Computed values

Compound & System & Method & Remark & Isotropic W-183 hyperfine coupling of the atom with the most spin (charge state +3) [MHz] \\
\hline
W on Ga's site with added H near the interface of amorphous HfO2 on amorphous InGa3Zn2O8 & 5.8 Å into the amorphous InGa3Zn2O8 from interface 1 & HSE06 hybrid DFT & one site in one model; this method missed its lab check & -154.7 \\